DFT results

crystal  symmetry  system  theory  remark  result
magnesium iridium platinum silicide (Mg$_4$IrPtSi$_2$)  #187  neutral Si vacancy (next to 3 Pt), periodic cell with 32 atoms  DFT-PBEsol  -  density of states within about 0.4 eV of the Fermi level 0.277 states/eV per atom
GeNTi$_2$  #166  Ga dopant on a Ge site, 1 in every 7 substituted  DFT-PBEsol  -  density of states within about 0.4 eV of the Fermi level 0.627 states/eV per atom
FFeO$_3$Se  #14  S dopant on an O site (site 1 of 3), 1 in every 24 substituted  DD-RSH-CAM  not the ground state  calculated widest gap near the Fermi level 4.237 eV; calculated gap between filled and empty levels 4.237 eV; net spin moment of the cell 40 μB; largest spin moment on one atom 4.470 μB
WMoS3Te  Pm  sheet, 1 layer  rev-vdW-DF2  -  energy of formation -0.70 eV per atom
SrS$_2$O$_6$ (strontium dithionate)  #146  two-dimensional (2D) nanosheet, number of layers: 2  DFT-PBEsol  -  electron affinity 2.41 eV
magnesium zinc vanadium oxide (MgZn$_2$V$_2$O$_8$)  #12  -  PET-OMAD-S+D3(BJ) (machine-learned potential)  -  shear modulus (Hill average) 62.91 GPa; Young's modulus (Hill average) 163.0 GPa; highest zone-centre vibration of the computed cell 853.1 cm⁻¹; energy of mixing from Mg3V2O8 and Zn3V2O8 in the R-3m structure -1.811 meV/atom; Poisson's ratio (Hill average) 0.296; longitudinal speed of sound in a polycrystal 6.886 km/s
CsCNSe  Pnma  (010) surface, 9.5 Å film  hybrid DFT (HSE06)  -  surface energy 0.07 J/m²
LiBaInCl6  P312  (11-20) surface, 13.1 Å film  HISS  -  calculated band gap 5.10 eV
hafnium zirconium vanadium sulfide (Hf$_2$Zr$_2$VS$_{10}$)  #12  neutral Hf antisite on the Zr site, periodic cell with 30 atoms  r2SCAN+D3(BJ)  -  spin polarisation near the Fermi level 83.72 %; net spin moment of the cell 2 μB; largest spin moment on one atom 1.085 μB
Sr2Au2Al  Fdd2  (100) surface, 5.4 Å film  DFT-PBEsol  -  density of states within about 0.2 eV of the Fermi level 0.792 states/eV per atom
Np (neptunium)  #62  (001) surface, 3.5 Å thick film  r2SCAN+SOC  doubtful: it includes the strain energy of another functional's geometry  surface energy 2.48 J/m²
Fe$_2$Se$_3$ (iron(III) selenide)  #167  -  hybrid DFT (HSE06)  doubtful: it includes the strain energy of another functional's geometry  energy of formation 0.05 eV per atom
Bi2Si2O7  C2/m  (110) surface, 5.6 Å film  r2SCAN+D3(BJ)-ATM  -  ionization potential 6.50 eV
scandium indium aluminum nitride (Sc$_2$InAlN$_4$)  #65  neutral Al antisite on the In site, relative to the pure elements, supercell of 48 atoms  rev-vdW-DF2  doubtful: it includes the strain energy of another functional's geometry  defect formation energy -2.63 eV
Ni-Au-Sn compound Ni$_2$AuSn$_4$  #166  (11-20) surface, 10.5 Å thick film  SevenNet-0 (machine-learned potential)  -  surface energy 0.58 J/m²
Y-Pd-Ga compound Y$_3$Pd$_4$Ga$_4$  #12  -  DFT-PBEsol  -  density of states within about 0.4 eV of the Fermi level 0.550 states/eV per atom